[PET-OMat-S (machine-learned potential)] MgSn2HgSe4 [Imma], Imma order with 62% unlike pairs: formation energy per atom = -0.50 eV per atom
[r2SCAN] YCo₂As₂ [No. 139]: formation energy per atom = -0.73 eV per atom
[LDA+SOC] Ti₂S₃Te [No. 156], at 2 GPa: D(E) averaged from about 0.2 eV below to about 0.2 eV above E_F = 0.371 states/eV per atom
[r2SCAN] Ru₂Cu₇Al₃ [No. 119], (001) in-plane biaxial strain of +3%, no out-of-plane cell relaxation: net magnetization = 0.10 Bohr magnetons per atom
[PET-OMat-S (machine-learned potential)] Mo₂Rh₃Co₃ [No. 38] (remark: without LO-TO splitting): highest-frequency Γ mode without LO–TO splitting = 265 cm⁻¹
[PBEsol] ScAuSn [P63/mmc]: bulk modulus = 96 GPa
[HISS] Ga4AlInN6 [Cmmm], +1.6% uniaxial strain along [001]: atomic volume = 9.6 Å3/atom
[PBEsol] Ca2BiI [R-3m] (remark: doubtful): static dielectric constant κ = 15.4
[AFQMC] CO₂ [No. 15]: E_coh per atom = 5.674 eV per atom
[PBEsol] LiSr₂AgP₂ [No. 187]: elastic modulus C13 = 28.37 GPa, elastic modulus C33 = 76.73 GPa, elastic modulus C44 = 37.05 GPa, Poisson's ratio (Hill) = 0.214, polycrystalline longitudinal elastic wave velocity v_l = 4.978 km s⁻¹, polycrystalline shear wave velocity = 3.002 km s⁻¹
[PBEsol] In₆AlSb₇ [No. 160], uniaxially strained by +1% along [0001]: atomic volume = 34.1 Å3/atom
[SevenNet-l3i5 (machine-learned potential)] Hg2CdO3 [Cmc21]: frequency of the lowest Γ-point optical mode (negative values denote imaginary frequencies) = 36.63 cm⁻¹